Compound  Space group  System  Method  Remark  Result
NbSeI2  -  two-dimensional structure, ε_biax = -2.4% in plane  PBE  -  electron affinity 4.72 eV
BST50 (BaSrTi2O6)  Cm, No. 8  under biaxial strain of +3% in the (001) plane, other dimensions fixed  PBE  -  hole mass (harmonic mean over directions) 1.436 m_e; energy relative to the unstrained cell 13.15 meV/atom; mean in-plane stress, positive in tension 5.159 GPa
ordered AlSe0.75S0.25  P3m1, No. 156  -  PBE+D3(BJ)  -  hole mass (harmonic mean over directions) 0.462 m_e
PtSnS4  -  two-dimensional structure  PBE  -  mean distance to the nearest neighbour 2.437 Å; height between the outermost atoms 2.810 Å; lattice constant a 3.638 Å; lattice constant b 6.286 Å; mean distance from the Pt site to its 6 nearest neighbours 2.410 Å
TaSi5C3Ge3  Cm, No. 8  -  SevenNet-0 (machine-learned potential)  -  bulk modulus 110 GPa
titanium diselenide (TiSe2)  -  two-dimensional structure, ε_biax = +1.5% in plane  PBEsol  -  mean distance to the nearest neighbour 2.541 Å; height between the outermost atoms 3.063 Å; shortest distance from Se to its first shell of neighbours 2.541 Å; longest distance from Se to its first shell of neighbours 2.541 Å
Zn3S2Se  P3m1, No. 156  ε_biax = -2.4% in the (11-20) plane  PBE+D3(BJ)  -  hole mass (harmonic mean over directions) 0.334 m_e; energy relative to the unstrained cell 10.57 meV/atom; mean in-plane stress, positive in tension -3.276 GPa
SbB2N3  P-6m2  -  SevenNet-0 (machine-learned potential)  doubtful: it includes the strain energy of another functional's geometry  formation energy 0.01 eV per atom